Calculated properties

Formula  Space group  Functional  Result  expt.
Y<sub>3</sub>CBi  Cmmm  r²SCAN  mass density 6.66 g/cm³; decomposition energy ΔE<sub>d</sub> (compound minus competing phases) -4 meV atom⁻¹; atomisation energy per atom 5.16 eV per atom; density of states at the Fermi level 0.50 per eV per atom  -
Zn(NH<sub>2</sub>)F  Pmm2  r²SCAN  mass density 3.54 g/cm³; decomposition energy ΔE<sub>d</sub> (compound minus competing phases) 30 meV atom⁻¹; atomisation energy per atom 3.39 eV per atom  -
Sr2LaTaO6  P21/c  r²SCAN  mass density 6.52 g/cm³; decomposition energy ΔE<sub>d</sub> (compound minus competing phases) 5 meV atom⁻¹; atomisation energy per atom 6.62 eV per atom  -
Zn(NH<sub>2</sub>)<sub>2</sub>  I-43m  r²SCAN  mass density 1.96 g/cm³; decomposition energy ΔE<sub>d</sub> (compound minus competing phases) 21 meV atom⁻¹; atomisation energy per atom 3.25 eV per atom  Zn(NH2)2 (amorphous): density = 2.13 g/cm³ (298 K)
PdTi<sub>11</sub>O<sub>24</sub>  C222  HSE06  mass density 4.14 g/cm³; decomposition energy ΔE<sub>d</sub> (compound minus competing phases) 38 meV atom⁻¹  -
CsInS2  C2  r2SCAN+rVV10  mass density 4.17 g/cm³; decomposition energy ΔE<sub>d</sub> (compound minus competing phases) 19 meV atom⁻¹; atomisation energy per atom 3.59 eV per atom  -
Li<sub>2</sub>WMoAl<sub>4</sub>  P4/mmm  r²SCAN  mass density 5.62 g/cm³; decomposition energy ΔE<sub>d</sub> (compound minus competing phases) 222 meV atom⁻¹; atomisation energy per atom 3.92 eV per atom; density of states at the Fermi level 0.32 per eV per atom  -
Gd<sub>2</sub>GeO<sub>5</sub>  P2<sub>1</sub>/c  r2SCAN+rVV10  mass density 7.20 g/cm³; decomposition energy ΔE<sub>d</sub> (compound minus competing phases) 1 meV atom⁻¹; atomisation energy per atom 6.51 eV per atom  density = 7.07 g/cm³